First-principles data

Q: What does PET-MAD-S 1.6+D3(BJ) (machine-learned potential) give for Al1 Ga3 In3 N8 Y1 (space group Pm, #6)?
A: The bulk modulus B is 158 GPa.

Task: estimate the SevenNet-0 (machine-learned potential) result for Fe1 Pb3 Pd1 Sn1 (space group C2, #5).
Answer: bulk modulus B 58 GPa

Q: What does MACE-MPA-0 (machine-learned potential) give for C1 Si9 Sn2 (space group P3, #143)?
A: The bulk modulus B is 61 GPa.

Task: estimate the PET-MAD-S 1.6 (machine-learned potential) result for Ge2 Nb1 Si6 Ti2 Zr1 (space group C222, #21).
Answer: bulk modulus B 126 GPa

Task: estimate the PBE result for Cu2 O1 Se1 (space group P-4m2, #115).
Answer: bulk modulus B 92 GPa

Q: What does PET-MAD-S 1.6+D3(BJ) (machine-learned potential) give for Se2 Sn1 Zn1 (space group R3m, #160)?
A: The bulk modulus B is 30 GPa.

Q: What does PET-MAD-S 1.6+D3(BJ) (machine-learned potential) give for ordered Hf0.75Ti0.25Se2 (space group C2/m, #12)?
A: The bulk modulus B is 36 GPa.

Task: estimate the SevenNet-l3i5 (machine-learned potential) result for Al2 In1 O6 Sc1 (space group R3, #146).
Answer: bulk modulus B 174 GPa

Q: What does EAM (force field) give for Pd2 Pt3 (space group C2/m, #12)?
A: The bulk modulus B is 278 GPa.

Task: estimate the PET-OMat-S (machine-learned potential) result for ordered Mg0.2Zn0.8S (space group R3m, #160).
Answer: bulk modulus B 66 GPa

Task: estimate the PBEsol result for Ge3 Si2 Sn1 (space group P3m1, #156).
Answer: bulk modulus B 69 GPa

Task: estimate the PBE result for Mg6SiSnGe (space group Imm2).
Answer: bulk modulus B 48 GPa

Q: What does MACE-MPA-0 (machine-learned potential) give for Cs2NbSbO6 (space group Fm-3m)?
A: The bulk modulus B is 134 GPa.

Task: estimate the PET-MAD-S 1.6 (machine-learned potential) result for B2 C2 Lu1 (space group P4/mbm, #127).
Answer: bulk modulus B 167 GPa

Q: What does MACE-MPA-0 (machine-learned potential) give for simple cubic Ge (space group Pm-3m)?
A: The bulk modulus B is 63 GPa.
Measurements on Ge (diamond, Fd-3m) find a bulk modulus of 75 GPa (300 K).

Q: What does SevenNet-l3i5 (machine-learned potential) give for Au1 Pt7 (space group Fm-3m, #225)?
A: The bulk modulus B is 228 GPa.

Task: estimate the PBEsol result for S1 Se1 Te2 Zn4 (space group P-42m, #111).
Answer: bulk modulus B 59 GPa

Task: estimate the PBE result for K5 P3 Sr2 (space group I4/mmm, #139).
Answer: bulk modulus B 20 GPa

Task: estimate the Stillinger-Weber (force field) result for Cd2 Hg2 S3 Se1 (space group Pmm2, #25).
Answer: bulk modulus B 61 GPa

Task: estimate the PBEsol result for B6 Cr2 Th1 (space group Immm, #71).
Answer: bulk modulus B 260 GPa

Task: estimate the PBEsol result for ordered Ba0.75Sr0.25F2 (space group Pm-3m, #221).
Answer: bulk modulus B 65 GPa

Q: What does r2SCAN give for Al2 In1 N4 Sc1 (space group Pmmm, #47)?
A: The bulk modulus B is 227 GPa.

Q: What does r²SCAN+D3(BJ) give for H1 Na1 (space group Fm-3m, #225)?
A: The bulk modulus B is 26 GPa.
When it is measured, the bulk modulus is 19 GPa (NaCl).

Q: What does PBEsol give for Y3ScPt4Bi4 (space group P-43m)?
A: The bulk modulus B is 102 GPa.